formula & symmetry & case & method & remark & minimum principal component of the elastic dipole tensor, charge state +2, Fermi level at the valence band maximum (positive for expansion) [eV] & P$_2$ (principal elastic dipole components ordered P$_1$ ≤ P$_2$ ≤ P$_3$, positive = expansive), q = +2, E$_F$ = E$_{VBM}$ [eV] & largest principal value of the elastic dipole tensor in charge state +2 with the Fermi level at the VBM (positive for lattice expansion) [eV] \\
\hline
monoclinic HfO$_2$ & P2$_1$/c, No. 14 & $\mathrm{Fe_{i}}$ defect, in its lowest form at each charge & DD-r2SCAN & the supercell may bias an open shell's anisotropy; not checked against measurements & -0.2 & 9.9 & 18.1 \\